- Ni3Fe (R-3m), +3% biaxial strain in the (0001) plane: DFT-PBE electronic DOS in a window of about ±0.2 eV centered on the Fermi energy 1.252 states/eV per atom, average vF 2.596 10⁵ m/s, spin polarization P close to the Fermi level -72.56 %, maximum spin magnetic moment on a single atom 2.611 μB; vs lab value: unstrained Ni3Fe (phase not stated): ordered moment = 2.91 μB (for Fe)
- L12 MgAg3 (Pm-3m): DFT-PBE electronic DOS in a window of about ±0.2 eV centered on the Fermi energy 0.297 states/eV per atom, average vF 12.02 10⁵ m/s, direction-averaged Drude plasma frequency 8.669 eV, orientationally averaged ρλ figure of merit 8.701 10⁻¹⁶ Ω m²
- N2 V1 W1 (P6_3/mmc): DFT-PBE electronic DOS in a window of about ±0.2 eV centered on the Fermi energy 0.276 states/eV per atom
- O2 Sr1 Ti1 (R3m), using the SrZrO2 cell parameters: DFT-PBEsol electronic DOS in a window of about ±0.2 eV centered on the Fermi energy 0.695 states/eV per atom, average vF 1.676 10⁵ m/s